First-principles data

When cubic double perovskite Sr₂GaSbO₆ is calculated with LDA, the net magnetic moment μ is 0.0 Bohr magnetons per atom.
We ran r²SCAN on AcPtP (space group P6₃/mmc, hexagonal) and found that its net magnetic moment μ is 0.0 Bohr magnetons per atom.
When BaAlAc3Te3 (space group Pm-3m) is calculated with r²SCAN+rVV10, the net magnetic moment μ is 0.0 Bohr magnetons per atom.
When PoOCl2 (space group P21/m) is calculated with r²SCAN+rVV10, the net magnetic moment μ is 0.0 Bohr magnetons per atom.
We ran r²SCAN+rVV10 on pyrochlore Cd₂Ta₂O₇ and found that its net magnetic moment μ is 0.0 Bohr magnetons per atom.
When CaAcGe₃ (space group Cmcm, orthorhombic) is calculated with r²SCAN, the net magnetic moment μ is 0.0 Bohr magnetons per atom.
When SrSn₃S₄ (space group R3, rhombohedral) is calculated with r²SCAN, the net magnetic moment μ is 0.0 Bohr magnetons per atom.
We ran r²SCAN on ScNiP (space group P6₃/mmc, hexagonal) and found that its net magnetic moment μ is 0.0 Bohr magnetons per atom.
When GaZrSe (space group Pnma, orthorhombic) is calculated with r²SCAN+rVV10, the net magnetic moment μ is 0.0 Bohr magnetons per atom.
We ran GGA-PBEsol on Tb2Ni3Be3 (space group Amm2) (remark: 4f moments left out) and found that its net magnetic moment μ is 0.0 Bohr magnetons per atom.
When Na₂BaSrAs₂ (space group P4/nmm, tetragonal) is calculated with r²SCAN+rVV10, the net magnetic moment μ is 0.0 Bohr magnetons per atom.
We ran vdW-DF3-opt2 on NeArAs₄O₆ (space group P6/mmm, hexagonal) and found that its net magnetic moment μ is 0.0 Bohr magnetons per atom.
When RbCeO2(OH) (space group Pmma) is calculated with r²SCAN+rVV10, the net magnetic moment μ is 0.0 Bohr magnetons per atom.
We ran r²SCAN+rVV10 on Pb2Ti7SnO20 (space group Cmm2) and found that its net magnetic moment μ is 0.0 Bohr magnetons per atom.
We ran r²SCAN+rVV10 on Sr₄CuGaSi₂ (space group Amm2, orthorhombic) and found that its net magnetic moment μ is 0.1 Bohr magnetons per atom.
We ran r²SCAN+rVV10 on PbSnTe2 (space group P4/nmm) and found that its net magnetic moment μ is 0.0 Bohr magnetons per atom.